Computed values

Tl2Hg2NiCl8 (space group No. 12) / hybrid DFT (HSE06) / calculated bandgap energy 3.36 eV
MnNb3Se6 (space group No. 182) / r2SCAN+SOC / magnetic anisotropy constant K -0.35 MJ/m³ / anisotropy energy E_ani -0.46 meV per magnetic atom
K2LiAlH6 (space group No. 166), interstitial Al / r2SCAN with HSE06 band edges / (3+/+) CTL above the VBM 2.29 eV / (3+/+) CTL below the CBM 1.40 eV
CHN5O3 (space group No. 9) / r2SCAN+rVV10 / square root of the per-axis mean-square displacement (MSD) of C at 298 K 0.129 Å / square root of the per-axis mean-square displacement (MSD) of H at 298 K 0.184 Å / square root of the per-axis mean-square displacement (MSD) of N at 298 K 0.137 Å / square root of the per-axis mean-square displacement (MSD) of O at 298 K 0.161 Å
La2Rh3AuGa4 (space group No. 115) / DFT (r2SCAN) / magnitude of C_Q(Au) 165 MHz / highest pure quadrupole resonance frequency of gold 82.5 MHz
NaZnHSe (space group No. 166), 300 K / DFT (r2SCAN) / phonon thermal conductivity κ_ph in grains of size 100 nm 1.7 W/m·K / heat-capacity-weighted anharmonic phonon linewidth as a percentage of frequency 3.6
Ti4MnSb2 (space group No. 140) / r2SCAN+SOC / orbital moment of Ti for c-axis magnetisation -0.012 μB / orbital moment of Mn for c-axis magnetisation 0.010 μB / orbital moment of Sb for c-axis magnetisation 0.003 μB / orbital contribution to the Ti magnetic moment with spins oriented along the a axis -0.012 μB / orbital contribution to the Mn magnetic moment with spins oriented along the a axis 0.007 μB / orbital contribution to the Sb magnetic moment with spins oriented along the a axis 0.004 μB
MgCrNi6 (space group No. 123) / r2SCAN+SOC / magnetic anisotropy constant K -0.14 MJ/m³ / anisotropy energy E_ani -0.038 meV per magnetic atom